[r2SCAN] Ni4FeS4 (I-42m, #121): colour CIELAB (L*) = 80, colour CIELAB (a*) = -1, colour CIELAB (b*) = 7, colour CIELAB (C*) = 7
[r2SCAN] Y4GeAs2Se (P2/m): colour CIELAB (L*) = 66, colour CIELAB (a*) = 0.00, colour CIELAB (b*) = 1, colour CIELAB (C*) = 1
[r2SCAN] NbNi4Al (C2/m, #12): colour CIELAB (L*) = 75, colour CIELAB (a*) = 2, colour CIELAB (b*) = -6, colour CIELAB (C*) = 6
[r2SCAN] Sc3TaNb2C6 (C2/m): colour CIELAB (L*) = 73, colour CIELAB (a*) = -1, colour CIELAB (b*) = 6, colour CIELAB (C*) = 6
[r2SCAN+rVV10] BaPdBi (P-6m2, #187): colour CIELAB (L*) = 76, colour CIELAB (a*) = -9, colour CIELAB (b*) = 25, colour CIELAB (C*) = 27
[r2SCAN] La2YRu (Cmcm): colour CIELAB (L*) = 79, colour CIELAB (a*) = -1, colour CIELAB (b*) = -2, colour CIELAB (C*) = 2
[r2SCAN] Ca2Au3As (Fmmm, #69): colour CIELAB (L*) = 77, colour CIELAB (a*) = -4, colour CIELAB (b*) = 7, colour CIELAB (C*) = 8
[r2SCAN+rVV10] La4AsTe2Se (P2/m, #10): colour CIELAB (L*) = 50, colour CIELAB (a*) = -7, colour CIELAB (b*) = -9, colour CIELAB (C*) = 12
[r2SCAN] Sr2Au3 (R-3m, #166): colour CIELAB (L*) = 77, colour CIELAB (a*) = 11, colour CIELAB (b*) = 19, colour CIELAB (C*) = 22
[r2SCAN] BaMg2Ag2In2 (R-3m, #166): colour CIELAB (L*) = 75, colour CIELAB (a*) = -1, colour CIELAB (b*) = -4, colour CIELAB (C*) = 4
[r2SCAN] Y2WMoC3 (Cm, #8): colour CIELAB (L*) = 70, colour CIELAB (a*) = 3, colour CIELAB (b*) = 1, colour CIELAB (C*) = 3
[r2SCAN] Y3ScPd12 (P4/mmm, #123): colour CIELAB (L*) = 77, colour CIELAB (a*) = -1, colour CIELAB (b*) = -8, colour CIELAB (C*) = 8
[r2SCAN] Y2Pd9Pt (P4/mmm): colour CIELAB (L*) = 73, colour CIELAB (a*) = 4, colour CIELAB (b*) = -6, colour CIELAB (C*) = 7
[r2SCAN] SrAu4Te (F-43m, #216): colour CIELAB (L*) = 78, colour CIELAB (a*) = 3, colour CIELAB (b*) = 4, colour CIELAB (C*) = 5
[r2SCAN] Mn6NiPt (P4/mmm, #123): colour CIELAB (L*) = 77, colour CIELAB (a*) = 0.00, colour CIELAB (b*) = -1, colour CIELAB (C*) = 1
[r2SCAN+rVV10] Ta2PtSe4S2 (C2/m): colour CIELAB (L*) = 64, colour CIELAB (a*) = -1, colour CIELAB (b*) = 0.00, colour CIELAB (C*) = 1